Simulation summary

| crystal | symmetry | method | result |
|---|---|---|---|
| Nd3RuO7 | Amm2 | DFT (r2SCAN) | net moment without 4f moments 0.00 μB per formula unit |
| Dy2Fe17N3 | #166 | DFT (r2SCAN) | net moment without 4f moments 44.29 μB per formula unit; magnetisation without 4f moments 1.89 T; spin polarisation at Fermi level percent without 4f moments 11 |